crystal  symmetry  case  functional  remark  result
FeMnNb2  P4/mmm, No. 123  -  MACE-MPA-0 (machine-learned potential)  -  E_form -0.1 eV/atom
antifluorite Na2S  Fm-3m, No. 225  under biaxial strain of +1% in the (001) plane, other dimensions fixed  GGA-PBE  without LO-TO splitting  ω_max(Γ) 192 cm^-1